DFT results

CuMgSn in F-43m, (110) surface, 6.5 Å film by DFT (PBEsol) -> surface energy 1.0 J/m2